First-principles data

intermetallic InAl5 (P2/m, #10), uniaxially strained by +2.4% along [001]; GGA-PBE; cell length a: 5.091 Å; cell length b: 2.980 Å; lattice constant c: 7.376 Å; theoretical density: 3.706 g/cm^3; average nearest-neighbor distance: 2.875 Å; shortest In–neighbor distance in the first coordination shell: 2.950 Å
Al5InAs3P3 (P1, #1), uniaxially strained by +2.4% along [100]; GGA-PBEsol; cell length a: 7.063 Å; cell length b: 6.866 Å; lattice constant c: 6.919 Å; theoretical density: 3.468 g/cm^3; average nearest-neighbor distance: 2.412 Å; shortest In–neighbor distance in the first coordination shell: 2.533 Å
C15 TaV2 (Fd-3m); GGA-PBE; cell length a: 7.132 Å; theoretical density: 10.36 g/cm^3; average nearest-neighbor distance: 2.667 Å; shortest Ta–neighbor distance in the first coordination shell: 2.957 Å; maximum first-shell Ta–neighbour separation r_max: 3.088 Å; vs expt.: a = 7.16 Å (MgCu2 type, neutron diffraction)
CsCl (Pm-3m); DFT-LDA; cell length a: 3.975 Å; theoretical density: 4.451 g/cm^3; average nearest-neighbor distance: 3.443 Å; shortest Cs–neighbor distance in the first coordination shell: 3.443 Å; maximum first-shell Cs–neighbour separation r_max: 3.443 Å; vs expt.: a = 4.12 Å, density = 3.99 g/cm³ (CsCl structure, 295 K)
Si2GeP4 (P21/m, #11); r2SCAN meta-GGA; cell length a: 9.777 Å; cell length b: 3.687 Å; lattice constant c: 9.820 Å; theoretical density: 2.714 g/cm^3; average nearest-neighbor distance: 2.242 Å; interaxial angle β in the conventional cell: 119.1 deg
intermetallic CuZn (R-3m, #166); GGA-PBEsol; cell length a: 2.625 Å; lattice constant c: 12.49 Å; theoretical density: 8.617 g/cm^3; average nearest-neighbor distance: 2.575 Å; minimum nearest-neighbour distance for Cu: 2.575 Å; vs expt.: CuZn (zhanghengite, Pm-3m): density = 8.32 g/cm³ (calculated from X-ray cell)
BaPd2Sb2 (barium palladium antimonide) (P4/mmm, #123), -1% (001) biaxial strain; GGA-PBEsol; cell length a: 4.453 Å; lattice constant c: 6.156 Å; theoretical density: 8.076 g/cm^3; average nearest-neighbor distance: 2.854 Å; shortest Sb–neighbor distance in the first coordination shell: 2.688 Å; maximum first-shell Sb–neighbour separation r_max: 3.144 Å
Ca3FeN3 (calcium iron nitride) (P63/m, #176), +1% (0001) biaxial strain; GGA-PBEsol; cell length a: 7.178 Å; lattice constant c: 4.907 Å; theoretical density: 3.308 g/cm^3; average nearest-neighbor distance: 2.053 Å; shortest Ca–neighbor distance in the first coordination shell: 2.457 Å; maximum first-shell Ca–neighbour separation r_max: 2.608 Å